First-principles data

1. θ-aluminium oxide [No. 12], F_O-H_i associate, charge -1, spin 1/2, on the O site with 3 Al at a mean 1.83 Å, about C1 symmetry, nucleus: O with 4 Al at 1.80 to 1.97 Å, 1.8 Å from the atom with the most spin: DD-PBE0 on HSE06 geometries (remark: this charge is never the stable one) ¹⁷O isotropic hyperfine coupling constant -90.0 MHz, ¹⁷O anisotropic HFCC A_aniso (A∥ = A_iso + 2A_aniso) -6.65 MHz, ¹⁷O NQCC 0.38 MHz, net unpaired spin inside the atomic Voronoi polyhedron 0.056 electrons
2. monoclinic zirconium oxide [No. 14], point defect Sn_Zr, charge -1, spin 1/2, about C1 symmetry, nucleus: O with 2 Zr at 2.03 to 2.12 Å and 1 Sn at 2.10 Å, 2.1 Å from the atom with the most spin: PBEsol on HSE06 geometries (remark: this charge is never the stable one) ¹⁷O isotropic hyperfine coupling constant -63.6 MHz, ¹⁷O anisotropic HFCC A_aniso (A∥ = A_iso + 2A_aniso) -8.54 MHz, ¹⁷O NQCC -2.87 MHz, net unpaired spin inside the atomic Voronoi polyhedron 0.063 electrons
3. hafnium zirconate (HfZrO4) [No. 7], point defect Co_Hf, polar orthorhombic phase, Hf and Zr in alternate (001) planes, charge -2, spin 3/2, about C1 symmetry, nucleus: O with 1 Zr at 2.05 Å, 1 Hf at 2.07 Å and 1 Co at 2.08 Å, 2.08 Å from the atom with the most spin: r2SCAN on HSE06 geometries (remark: in a test radical the isotropic part was over 25% off the all-electron value) ¹⁷O isotropic hyperfine coupling constant -13.2 MHz, ¹⁷O anisotropic HFCC A_aniso (A∥ = A_iso + 2A_aniso) -2.46 MHz
4. monoclinic HfO2 [P21/c], F on O's site next to Nb on Hf's site, charge 0, spin 1, on the O site with 3 Hf at a mean 2.08 Å, about C1 symmetry, nucleus: O with 3 Hf at 2.13 to 2.21 Å and 1 Nb at 2.20 Å, 2.2 Å from the atom with the most spin: PBEsol on HSE06 geometries ¹⁷O isotropic hyperfine coupling constant 2.02 MHz, ¹⁷O anisotropic HFCC A_aniso (A∥ = A_iso + 2A_aniso) -1.96 MHz, ¹⁷O NQCC -0.75 MHz, net unpaired spin inside the atomic Voronoi polyhedron 0.072 electrons
5. B1 magnesia, Li_Mg-Li_Mg associate, charge -1, spin 1/2, about C2v symmetry, nucleus: O with 4 Mg at 2.09 to 2.13 Å and 2 Li at 2.33 to 2.34 Å, with the most spin: PBEsol on HSE06 geometries (remark: HSE06, which gave the structure, may spread the hole too far) ¹⁷O isotropic hyperfine coupling constant -16.5 MHz, ¹⁷O anisotropic HFCC A_aniso (A∥ = A_iso + 2A_aniso) -61.3 MHz, ¹⁷O NQCC -7.57 MHz, net unpaired spin inside the atomic Voronoi polyhedron 0.416 electrons
6. β-gallia, Hf_Ga-Li_Ga associate, charge +1, spin 1, on the Ga site with 4 O at a mean 1.84 Å and the Ga site with 6 O at a mean 2.00 Å, about C1 symmetry, nucleus: O with 2 Ga at 1.89 to 2.01 Å and 1 Li at 1.93 Å, 2.99 Å from the atom with the most spin: DD-PBE0 on HSE06 geometries ¹⁷O isotropic hyperfine coupling constant -30.1 MHz, ¹⁷O anisotropic HFCC A_aniso (A∥ = A_iso + 2A_aniso) -64.4 MHz, ¹⁷O NQCC -12.9 MHz, net unpaired spin inside the atomic Voronoi polyhedron 0.848 electrons